DFT results

shorted MIM capacitor with a wurtzite Al0.67Sc0.33N(0001) dielectric and Mo(110) electrodes, 8 cation planes thick, ordered alloy with zigzag chains of the rarer cation, at -2% biaxial strain, bcc Mo strained to fit the film, abrupt single-domain model, at the interface that the polarization points away from by r²SCAN+rVV10 (remark: not checked against measurements; the electrode is strained by up to 6.3%) → areal density of N(film)–Mo(electrode) contacts 21.3 per nm², length of the shortest contact between nitrogen in the film and molybdenum in the electrode 2.09 Å, interatomic distance averaged over N(film)···Mo(electrode) contacts 2.32 Å, areal density of Al(film)–Mo(electrode) contacts 15.1 per nm², length of the shortest contact between aluminum in the film and molybdenum in the electrode 2.72 Å, interatomic distance averaged over Al(film)···Mo(electrode) contacts 2.95 Å